DFT results

formula & space group & system & theory & remark & result & experimental value \\
\hline
Rb2Mg2SbBi & P4mm & - & GW (G₀W₀@PBE) & - & computed smallest direct gap 1.013 eV & - \\
face-centered cubic Au & - & - & GGA-PBE & - & density of states N(E) averaged over approximately E_F ± 0.2 eV 0.294 states/eV per atom; ⟨v_F⟩ 13.23 10⁵ m/s; Voigt–Reuss–Hill shear modulus 19.24 GPa; polycrystalline Young's modulus (Hill) 55.17 GPa; stiffness matrix element C11 153.5 GPa; stiffness matrix element C12 131.2 GPa & shear modulus = 27.8 GPa (298 K), Young's modulus = 81 GPa (fcc), C11 = 186 GPa (single crystal, 298 K, adiabatic), C12 = 157 GPa (single crystal, 298 K, adiabatic) \\
chalcopyrite MgSiN2 & I-42d & - & PBE+D3(BJ) & doubtful: it includes the strain energy of another functional's geometry & ΔE (vs. Pna21 phase) 27.30 meV atom⁻¹ & - \\
Al₂B₃N₄P & Imm2 & - & MACE-MPA-0+D3(BJ) (machine-learned potential) & - & E_form -0.87 eV atom⁻¹ & - \\
Ni4SiPd3 & Pm & - & PET-OMat-S (machine-learned potential) & - & E_form -0.16 eV atom⁻¹ & - \\
Li₂PbSi (lithium lead silicide) & P6₃/mmc & under 0.5 GPa pressure & PW91 & doubtful & density of states N(E) averaged over approximately E_F ± 0.2 eV 0.358 states/eV per atom & - \\
4H-SnS₂ & - & - & PET-OMAD-S+D3(BJ) (machine-learned potential) & - & cell volume per atom 21.1 Å3/atom & - \\
L12 Pt₃Mn & Pm-3m & - & PET-OMat-S (machine-learned potential) & - & minimum optical phonon frequency ω_min at the Γ point (imaginary modes negative) 112.4 cm-1 & - \\